DFT results

AMSET without the carriers' screening of phonons (r2SCAN's bands fitted to HSE06's, with spin-orbit coupling) run on dipotassium tritelluride (K2Te3) (space group Pnma, No. 62), temperature: 600, bands: hse06, carriers: electrons, doping: 19 finished: electron mobility at 600 K (AMSET) = 20 cm²/Vs, electron mobility μe at 600 K along the second-highest-mobility axis (AMSET) = 14 cm²/Vs, relative contribution of polar optical phonons to electron scattering in the pure crystal at 600 K = 90 %, intrinsic electron–polar-phonon scattering rate at 600 K = 223.5 per ps, AMSET-calculated mobility at 600 K for an electron concentration of 10¹⁹ cm⁻³ = 18 cm²/Vs, electron conductivity σn at 600 K (10¹⁹ electrons/cm³, AMSET) = 29 S/cm
r2SCAN+rVV10 run on K2Hf2S5 (space group C2/c, No. 15) finished: formation energy = -1.73 eV/atom
DFT-r2SCAN run on Zn4SeS3 (space group I-42m) finished: magnetic moment per atom = 0.00 Bohr magnetons per atom
DFT-r2SCAN run on TaCuSi (space group Pnma, No. 62) finished: atomic volume = 13.8 A^3/atom
DFT-r2SCAN run on BaRhSn (space group P21/c, No. 14) finished: theoretical density = 6.78 g/cc, energy relative to competing phases = -26 meV per atom, cohesive energy = 4.25 eV/atom, D(EF) = 0.51 per eV per atom
rev-vdW-DF2 run on PdTeIBr (space group P-1, No. 2) finished: magnetic moment per atom = 0.00 Bohr magnetons per atom
r2SCAN+rVV10 run on ZrNi2Be3 (space group P6/mmm, No. 191) (remark: the magnetic order is undecided) finished: magnetic moment per atom = 0.05 Bohr magnetons per atom
DFT-r2SCAN run on MgFeCo (space group Imma, No. 74), (001)-oriented surface finished: surface energy = 1.82 J m⁻²
r2SCAN+U run on zinc cobaltite (ZnCo2O4) (space group Fd-3m, No. 227), (311)-oriented surface, no spin (remark: may be polar) finished: surface energy = 2.25 J m⁻²
DFT-r2SCAN run on V6Mo (space group R-3), (32-51) surface finished: surface energy = 2.95 J m⁻²
DFT-r2SCAN run on Zr3Cu4Ge2 (space group P-62m, No. 189) finished: shear modulus of elasticity = 79 GPa, elastic modulus = 200 GPa
r2SCANh run on ScPaSe4 (space group R-3m, No. 166) finished: electronic part of the relative permittivity (εel) = 11.66, frequency of the softest optical mode at the Brillouin-zone center = 64 cm-1, highest optical phonon frequency for q → 0 including the nonanalytic term = 243 cm-1
DFT-r2SCAN run on Hf2Ti3N4 (space group P-3m1), (10-13) surface finished: surface energy = 1.67 J m⁻²
DFT-HSE06 run on Ag4Hg3Sn2Se9 (space group P1, No. 1) finished: smallest vertical energy difference, up to 5 eV, between the electron band and the next band near the conduction band edge in HSE06 = 0.99 eV
AMSET without the carriers' screening of phonons (r2SCAN's bands fitted to HSE06's, with spin-orbit coupling) run on Ga2SnTe (space group I-42d) finished: Seebeck coefficient calculated with AMSET at 600 K and an electron concentration of 10¹⁹ cm⁻³ = -151 μV/K, intrinsic electron–polar-phonon scattering rate at 600 K = 8.2 per ps, relative contribution of polar optical phonons to electron scattering in the pure crystal at 600 K = 82 %, electron conductivity σn at 600 K (10¹⁹ electrons/cm³, AMSET) = 1139 S/cm
DFT-r2SCAN run on Be2GeSiAs4 (space group I-4, No. 82) finished: theoretical density = 4.48 g/cc, energy relative to competing phases = 0 meV per atom, cohesive energy = 3.71 eV/atom
PBEsol, with HSE06's band energies run on K2NaAlAs2 (space group Ibam, No. 72) finished: acoustic-phonon resistivity share ρac/ρ for electrons (nearest 5%) = 0.00 %, electron transport relaxation time τe = 30 fs, best-axis electron mobility from a full-matrix-element calculation = 300 cm²/Vs, thermopower magnitude at an electron density of 10¹⁸ cm⁻³ from the same model = 260 μV/K, conduction-band density-of-states mass from the HSE06 band structure = 0.18 mₑ, n-type weighted mobility μn(md*/m0)^(3/2) = 21 cm²/Vs
r2SCAN+rVV10 run on Sr4Nb3O10 (space group I4/mmm, No. 139) finished: minimum plasma energy over polarizations = 1.49 eV, plasma frequency anisotropy ωp,mid/ωp,max along the principal axes = 1, fraction of incident solar radiation absorbed by a flat surface = 42 %, light transmittance τv of a layer of thickness 10 nm under daylight illumination = 94 %, LSPR quality factor −ε′/ε″ (λ = 633 nm) = 1.67, R at 633 nm = 63 %
DFT-r2SCAN run on V2GeN (space group P63/mmc, No. 194) finished: atomic volume = 11.9 A^3/atom
r2SCAN+U run on Li2BaMnV2O8 (space group P-3, No. 147), (2-1-12)-oriented surface finished: surface energy = 0.81 J m⁻²
DFT-PBEsol run on C54 titanium digermanide (space group Fddd, No. 70) finished: formation energy = -0.52 eV/atom
Boltzmann equation in r2SCAN+rVV10 run on ordered AgTe0.5S1.5 (space group Cc, No. 9) finished: mean phonon Γ/ω (r2SCAN+vdW, 300 K) = 8.5 %
TASK run on ordered GaTe0.25Se0.75 (space group P63mc, No. 186) finished: TASK-calculated energy separation between the lowest direct gap and the fundamental gap = 0.00 eV
DFT-HSE06 run on HgGeTeO6 (space group P312, No. 149) finished: formation energy = -1.06 eV/atom
DFT-r2SCAN run on Ni12Ga3Sn (space group P4/mmm, No. 123) finished: B0 = 198 GPa
G0W0@r2SCAN run on cubic strontium titanium trioxide finished: calculated minimum direct G0W0 band gap without excitonic effects = 4.02 eV
DFT-r2SCAN run on Pb2TeO5 (space group C2/c, No. 15) finished: B0 = 80 GPa
DFT-HSE06 run on MgGeTeO6 (space group P312, No. 149) finished: calculated band gap Eg = 4.86 eV
DFT-r2SCAN run on Sc4GeS3 (space group R-3m, No. 166), (01-18)-oriented surface finished: surface energy = 0.68 J m⁻²
DFT-r2SCAN run on ordered ScIn0.5Al0.5 (space group P4/mmm, No. 123) finished: r.m.s. velocity on the Fermi surface = 4.26 10⁵ m/s
DFT-r2SCAN run on BaLa2PdO5 (space group P4/mbm, No. 127) finished: maximum over directions of the r2SCAN lattice thermal conductivity (LTC) at room temperature = 2.58 W m⁻¹ K⁻¹
Boltzmann equation in r2SCAN, with Ge's mass set to 28.1 run on Cu2GeTeS2 (space group Imm2, No. 44), temperature: 300, mass of: Ge, mass: 28.1 finished: coherence fraction κC/(κP + κC) at room temperature from r2SCAN BTE calculations with one element's mass modified = 1.54 %, four-phonon scattering fraction for heat-carrying modes at room temperature from the Boltzmann transport equation with r2SCAN and an altered atomic mass for one element = 14.2 %, mean free path Λ50 at which the normalized cumulative κ_lat reaches 0.5 (r²SCAN BTE, one element's mass modified, T = 300 K) = 126.6 nm, a-axis lattice thermal conductivity κ_lat at room temperature with mass substitution on one element (r2SCAN, phonon BTE) = 7.21 W m⁻¹ K⁻¹, r2SCAN lattice thermal conductivity κ_lat in the b direction at room temperature from the Boltzmann transport equation with one element's mass altered = 5.02 W m⁻¹ K⁻¹, lattice thermal conductivity along the c axis at room temperature (BTE, r2SCAN, one element's mass modified) = 4.91 W m⁻¹ K⁻¹